compound; system; theory; remark; ΔE_a,app (covered − clean), with gas-phase reference states [eV]
SiH3N(CH3)2* → SiH2N(CH3)2* + H* on Ni-precovered, Si-terminated NiSi2(111) (15.6 Ni/nm²); periodic surface cell of 1.15 square nanometres; rev-vdW-DF2; "this method missed its lab check on clean surfaces' barriers; it binds differently on the clean surface"; -1.18